DFT results

At the PET-OMat-S (machine-learned potential) level, cubic Ag<sub>3</sub>NbSe<sub>4</sub> (P-43m) shows a bulk elastic modulus of 22 GPa.